At the r2SCAN level, MgMnRu$_2$C (space group P4/mmm, No. 123) shows a closest Mn–C contact distance of 1.96 angstrom, a closest Ru–C contact distance of 2.04 angstrom and a closest Mg–Ru contact distance of 2.82 angstrom. According to r²SCAN+rVV10, Tl$_2$InPaS$_4$ (space group P2/m, No. 10) has a closest Pa–S contact distance of 2.56 angstrom, a closest In–S contact distance of 2.99 angstrom and a closest Tl–S contact distance of 3.11 angstrom. At the r2SCAN level, RbBaZn$_2$F$_8$ (space group I-4, No. 82) shows a closest Zn–F contact distance of 1.85 angstrom, a closest Ba–F contact distance of 2.66 angstrom and a closest Rb–F contact distance of 2.80 angstrom. At the r2SCAN level, VMoCoPt (space group Pmmm, No. 47) shows a closest Co–Pt contact distance of 2.65 angstrom and a closest V–Mo contact distance of 2.65 angstrom. At the r²SCAN+rVV10 level, C$_{13}$H$_{14}$CuN$_4$O$_2$S (space group P-1, No. 2) shows a minimum C–C interatomic distance of 1.38 angstrom, a closest C–S contact distance of 1.76 angstrom and a closest Cu–N contact distance of 1.89 angstrom. At the r²SCAN+rVV10 level, C$_{11}$H$_{15}$N$_3$O$_5$ (space group P2$_1$, No. 4) shows a closest H–O contact distance of 0.98 angstrom, a closest C–H contact distance of 1.09 angstrom, a closest C–O contact distance of 1.22 angstrom, a minimum N–N interatomic distance of 1.30 angstrom and a closest C–N contact distance of 1.34 angstrom. According to r2SCAN, LaCo2In9 (space group P6/mmm) has a closest Co–In contact distance of 2.50 angstrom and a closest La–In contact distance of 3.74 angstrom. At the r2SCAN level, Ba2Pd2Pt (space group Immm) shows a closest Pd–Pt contact distance of 2.78 angstrom and a closest Ba–Pd contact distance of 3.18 angstrom.